Computed values

compound & symmetry & case & functional & remark & result & experimental value \\
\hline
wurtzite GaN & P63mc & vacancy of N, in its lowest form at each charge & hybrid DFT (HSE06) & not checked against measurements & (3+/+) transition level above the valence band 0.37 eV; d(E$_T$ − E$_V$)/dp, +3/+1 level -41 meV/GPa; d(E$_C$ − E$_T$)/dp, +3/+1 level 79 meV/GPa & - \\
tetragonal GeO$_2$ & - & W$_{\mathrm{i}}$ defect & DD-RSH-CAM & a lower state may be missing; the guest may have taken a host atom's site; spin-orbit coupling matters here, and is left out; less sure for a partly filled d or f shell; an unsure finite-size correction; the host's gap may be too wide; this method missed its lab check & (6+/5+) transition level above the valence band 2.10 eV; (6+/5+) transition level below the conduction band 3.13 eV & - \\
alpha-quartz SiO2 & P3221 & interstitial Au & G0W0 from r2SCAN + r2SCAN relaxation energies & a lower state may be missing; spin-orbit coupling matters here, and is left out; less sure for a partly filled d or f shell; the host's gap may be too narrow; not converged with the cell's size; not checked against measurements & (+/−) transition level above the valence band 6.07 eV & - \\
one N atom replacing one O atom in a-InGaZnO$_4$ cooled at a rate of 3 K ps⁻¹ & - & O site originally coordinated by Zn (1.99 Å) and two In (2.03 and 2.05 Å) & DFT (r2SCAN) & a learned potential made the glass; not checked against measurements, and a related check on crystals missed; one site in one model & (+/−) transition level above the valence band 0.73 eV & - \\
Hf substituting for S in free-standing monolayer 2H-MoS$_2$ & - & - & dielectric-dependent range-separated hybrid r2SCAN & such values missed their lab check & (+/0) donor level above the valence band 0.70 eV; (+/0) donor level below the conduction band 2.06 eV; vacuum-aligned ε(+1/0) -5.96 eV & - \\
a vacancy of Se beside a vacancy of Se in the same plane in free-standing monolayer SnSe (puckered) & - & - & hybrid DFT (HSE06) & an unsure charge correction; a charge is only barely stable; such values missed their lab check & (2+/+) double donor level above the valence band 0.42 eV; (2+/+) double donor level below the conduction band 1.18 eV; vacuum-aligned ε(+2/+1) -4.35 eV & - \\
zinc-blende SiC & - & P$_{\mathrm{i}}$ defect & r2SCAN with HSE06 band edges & a lower state may be missing & (2+/+) double donor level above the valence band 1.34 eV; (2+/+) double donor level below the conduction band 0.88 eV; (+/0) donor level above the valence band 1.86 eV; (+/0) donor level below the conduction band 0.37 eV & - \\
β-Si$_3$N$_4$ & - & As$_{\mathrm{Si}}$ defect, total magnetic moment 1 μB for q = -2 and 0 μB for q = -3 & HISS & it has rearranged away from the named sites; one charge is never the lowest (negative U); this method missed its lab check & (2−/3−) triple acceptor level above the valence band 5.39 eV; (2−/3−) triple acceptor level below the conduction band 1.23 eV & - \\
tetragonal perovskite PbTiO$_3$ & - & C$_{\mathrm{Ti}}$ defect & hybrid DFT (HSE06) & a charge may not be stable; the host's gap is unsure & (2+/0) transition level above the valence band 0.10 eV; (2+/0) transition level below the conduction band 3.05 eV & - \\
baddeleyite (ZrO$_2$) & - & Ag$_{\mathrm{Zr}}$ defect & r2SCAN with HSE06 band edges & less sure for a partly filled d or f shell; the host's gap may be too narrow & (−/2−) double acceptor level above the valence band 2.26 eV; (−/2−) double acceptor level below the conduction band 2.94 eV; (2−/3−) triple acceptor level above the valence band 2.94 eV; (2−/3−) triple acceptor level below the conduction band 2.26 eV & - \\
H substitutional at the S site of freestanding single-layer 1T-HfS$_2$ & - & - & rev-vdW-DF2 & a shallow level, mostly set by the cell's size; depends on the cell's size; such values missed their lab check & (+/0) donor level above the valence band 1.00 eV; (+/0) donor level below the conduction band 0.22 eV; vacuum-aligned ε(+1/0) -5.52 eV & - \\
Ta substitutional at the Zr site of freestanding single-layer 1T-ZrSe$_2$ & - & - & hybrid DFT (HSE06) & such values missed their lab check & (+/0) donor level above the valence band 0.83 eV; (+/0) donor level below the conduction band 0.38 eV; vacuum-aligned ε(+1/0) -5.35 eV & - \\
CuAu-ordered Ga$_{0.5}$Al$_{0.5}$As & - & Au$_{\mathrm{i}}$ defect, atomically ordered alloy & DD-RSH-CAM & a lower state may be missing; spin-orbit coupling matters here, and is left out; less sure for a partly filled d or f shell; this method missed its lab check & (+/−) transition level above the valence band 1.38 eV; (+/−) transition level below the conduction band 0.65 eV & - \\
Co substituting for Se in free-standing monolayer 2H-WSe$_2$ & - & - & r2SCAN+rVV10 + spin-orbit coupling & such values missed their lab check & (+/0) donor level above the valence band 0.01 eV; (+/0) donor level below the conduction band 1.40 eV; vacuum-aligned ε(+1/0) -5.08 eV; (0/−) acceptor level above the valence band 1.28 eV; (0/−) acceptor level below the conduction band 0.14 eV; vacuum-aligned ε(0/-1) -3.81 eV & - \\
cubic Y$_2$O$_3$ & No. 206 & B$_{\mathrm{O}}$ defect & DD-RSH-CAM & the host's gap may be too wide & (4+/3+) transition level above the valence band 4.32 eV; (4+/3+) transition level below the conduction band 2.76 eV; (3+/2+) triple donor level above the valence band 4.61 eV; (3+/2+) triple donor level below the conduction band 2.47 eV; (2+/0) transition level above the valence band 5.45 eV; (2+/0) transition level below the conduction band 1.63 eV & - \\
Cu on W's site in free-standing monolayer 2H-WS2 & - & - & hybrid DFT (HSE06) & such values missed their lab check & (−/2−) double acceptor level above the valence band 2.52 eV; (−/2−) double acceptor level below the conduction band -0.16 eV; vacuum-aligned ε(-1/-2) -3.59 eV & - \\
beta-Ga$_2$O$_3$ & - & Zn$_{\mathrm{Ga}}$ defect, most stable geometry for each charge state & hybrid DFT (HSE06) & its two charges lie on unlike sites or axes; not checked against measurements & (0/−) acceptor level above the valence band 0.98 eV; d(E$_T$ − E$_V$)/dp, 0/-1 level 3 meV/GPa; d(E$_C$ − E$_T$)/dp, 0/-1 level 43 meV/GPa & Ga2O3 (β, C2/m): defect level above the valence band 0.79 eV (film, for Zn, deep acceptor, Zn on Ga site, Mg-Zn co-doped, optical absorption) \\
tetragonal perovskite BaTiO$_3$ & - & W$_{\mathrm{Ti}}$ defect & DD-RSH-CAM & the perfect host is probably unstable at 0 K; spin-orbit coupling matters here, and is left out; less sure for a partly filled d or f shell & (2+/+) double donor level above the valence band 3.24 eV; (2+/+) double donor level below the conduction band 1.12 eV; (+/0) donor level above the valence band 3.88 eV; (+/0) donor level below the conduction band 0.47 eV & - \\
bixbyite In$_2$O$_3$ & No. 206 & Au$_{\mathrm{In}}$ defect, most stable geometry for each charge state & hybrid DFT (HSE06) & its two charges lie on unlike sites or axes; not checked against measurements & (2+/0) transition level above the valence band 1.35 eV; d(E$_T$ − E$_V$)/dp, +2/0 level 15 meV/GPa; d(E$_C$ − E$_T$)/dp, +2/0 level 22 meV/GPa & - \\
wurtzite BeO & No. 186 & Ni$_{\mathrm{i}}$ defect & G0W0 from r2SCAN + r2SCAN relaxation energies & a lower state may be missing; less sure for a partly filled d or f shell; a charge may not be stable; the host's gap may be too narrow; a doubtful quasiparticle; not converged with the cell's size; not checked against measurements & (0/−) acceptor level above the valence band 9.32 eV & - \\
zinc-blende Si$_{0.5}$Ge$_{0.5}$ & No. 216 & Cd$_{\mathrm{Si}}$ defect, ordered-alloy cell, N↑ − N↓ equivalent to 2 μB with defect charge 0 and 1 μB with defect charge -1 & DFT (r2SCAN) & the spin is unsure; less sure for a partly filled level; this method missed its lab check & (0/−) acceptor level above the valence band 0.22 eV; (0/−) acceptor level below the conduction band 0.56 eV & - \\
corundum (Al$_2$O$_3$) & - & S$_{\mathrm{O}}$ defect, spin magnetic moments of 1 and 0 μB in charge states +3 and +2, respectively, metastable in charge state +3 & HISS & one charge is never the lowest (negative U); this method missed its lab check & (3+/2+) triple donor level above the valence band 0.92 eV; (3+/2+) triple donor level below the conduction band 8.52 eV & - \\
an extra Li atom in porous organosilicate glass (SiCOH) with two methyl groups to three Si & - & mean over cells' lowest sites & HSE06 on r2SCAN geometries & not checked against measurements; the glass is a bond-switching model & (+/0) donor level above the valence band 6.24 eV & - \\
orthorhombic GeSe & - & Zn$_{\mathrm{Ge}}$ defect & hybrid DFT (HSE06) & a charge may not be stable & (0/2−) transition level above the valence band 1.23 eV; (0/2−) transition level below the conduction band 0.13 eV & - \\